Calculated properties

| Compound | Space group | System | Method | Remark | Result |
|---|---|---|---|---|---|
| amorphous SiO2 with 4.1 OH per nm² | - | band of the symmetric C-H stretch of CH3 bonded to Si (3 modes per cell) at the reacting site after the step O-H* + SiMe3(OEt) → O-SiMe3* + EtOH, 1.5 nm² cell | PBEsol | not checked against measurements; one small patch, and a learned potential made the glass; the product may have lower forms | surface-normal component of the infrared intensity per cell 2.0 km/mol |
| orthorhombic NiSi (nickel monosilicide) | Pnma | carbon interstitial (C_{i}) | r2SCAN | - | Ω_rel (supercell size: 192 sites) 9.1 Å³; minimum interatomic distance between the defect atom and Si 1.81 angstrom; Bader net charge of the carbon atom forming the defect -2.11 e |
| adsorbed H2O2 on an unsupported MoS2 monolayer | - | not dissociated, surface concentration 0.72E14 cm-2 | r2SCAN+rVV10 | - | total Bader charge summed over the adsorbate atoms, net of nuclear charge -0.02 e; vacuum level shift upon adsorption 0.45 eV |
| SiHCl* → SiCl* + H* on W(110) | - | - | rev-vdW-DF2 | this method missed its lab check | activation energy (E_a) relative to the adsorbed reactant state 0.02 eV |
| two-atom system of uncharged Ni and Pd in free space | - | lowest electronic state found, unrestricted calculation | scalar-relativistic r2SCAN | - | ⟨S²⟩ at 0.3 Å 0.00; ⟨S²⟩ at 0.35 Å 0.00; ⟨S²⟩ at 0.4 Å 0.00; ⟨S²⟩ at 0.45 Å 0.00; ⟨S²⟩ at 0.5 Å 0.95; ⟨S²⟩ at 0.6 Å 0.00 |
| hexagonal La2O3 | P-3m1 | vacancy of O next to a vacancy of O, charge +1, spin 1/2, on the O site with 6 La at a mean 2.73 Å and the O site with 4 La at a mean 2.39 Å, about Cs symmetry, nucleus: La with 5 O at 2.32 to 2.77 Å, 4.09 Å from the atom with the most spin, mean of 2 alike | DD-PBE0 on HSE06 geometries | - | net spin within the atom's Voronoi cell 0.106 electrons |
| amorphous In-Zn oxide (In:Zn = 1:1) | - | O atom (bonded to 3 In and 1 Zn; 2.96 Å from the defect) at an O vacancy holding one H (charge -1; as H on metal; the missing O was bonded to 2 In and 1 Zn; nearest metals In at 1.9 Å, Zn at 2.1 Å, In at 2.2 Å, In at 3.2 Å and Zn at 3.6 Å) | LAK on r2SCAN geometries | such values missed their lab check; a learned potential made the glass; the structure isn't a minimum in HSE06; it may ionize in a larger cell; metals trap two of the electrons, and in HSE06 such forms are almost never as stable as charge +1 | ¹⁷O NMR quadrupolar coupling parameter C_Q 1.81 MHz |
| gaseous HfFCl3⁺ | - | doublet, cation of: trichlorofluorohafnium | ωB97X-D3(BJ) | - | zero-point energy E_ZP 0.148 eV; smallest harmonic wavenumber 60 cm^-1; max. harmonic vib. freq. 716 cm^-1 |